Simulation summary

Calculations on orthorhombic CoCuAl2 (space group Cmme, no. 67) with r2SCAN+rVV10 yield a formation energy of -0.36 eV/atom.
With PET-MAD-S 1.6 (machine-learned potential), we obtain for a Va(Mo) (q = 0) center (next to 8 Mo) in cubic W3Mo5 (space group Im-3m, no. 229) (tungsten-rich, 32 atoms/cell) a formation energy of 2.62 eV.
Calculations on the (100) surface of CdHg2SeTe2 (space group Imm2) (6.8 Å film) with DFT (PBEsol) yield a theoretical smallest direct gap of 0.733 eV.
With rev-vdW-DF2, we obtain for the orthorhombic SrCaZnP2 (010) surface (space group Cmc2_1, no. 36) (8.0 Å slab) an ionization potential of 2.83 eV.
With DFT (PBEsol), we obtain for a Va(P) (q = 0) center (next to 2 Nb and 4 Ta) in orthorhombic Ta3NbP4 (space group Imm2, no. 44) (simulation box of 32 atoms) a density of states within about 0.4 eV of the Fermi level of 0.294 states/eV per atom.
Calculations on the rhombohedral BaOsF6 (11-20) surface (space group R-3m, no. 166) (7.5 Å slab) with HISS yield a largest spin moment on one atom of 1.252 μB.
Calculations on an O(F) center in monoclinic Rb2OsF2Br4 (space group C2/m, no. 12) (1 out of 8) with SevenNet-l3i5 (machine-learned potential) yield a substitution energy of 0.69 eV.
With r2SCAN meta-GGA, we obtain for a Cu(Pt) center (site 3 of 4) in tetragonal HfPt9Sn2 (space group P4/mmm, no. 123) (1 out of 36) a density of states within about 0.4 eV of the Fermi level of 0.258 states/eV per atom.
With r2SCAN+rVV10, we obtain for orthorhombic W6Se3S (space group Amm2, no. 38) a density of 12.97 g/cm³, a mean distance to the nearest neighbour of 2.586 Å, a lattice constant a of 4.269 Å, a lattice constant b of 4.270 Å, a lattice constant c of 19.27 Å and a mean distance from S to its 4 nearest neighbours of 2.427 Å.
With BEEF-vdW, we obtain for the (010) surface of Cd4ZnSe2Te3 (space group Imm2) (6.6 Å film) an ionization potential of 5.48 eV.
With optB88-vdW, we obtain for a F(i) (q = 0) center in triclinic BaAg2ZnF8 (space group P-1, no. 2) (simulation box of 36 atoms) a density of states within about 0.4 eV of the Fermi level of 0.377 states/eV per atom.
With r2SCAN+D3(BJ)-ATM, we obtain for the orthorhombic LaRhSn2 (100) surface (space group Cmcm, no. 63) (11.3 Å slab) a density of states within about 0.2 eV of the Fermi level of 0.645 states/eV per atom.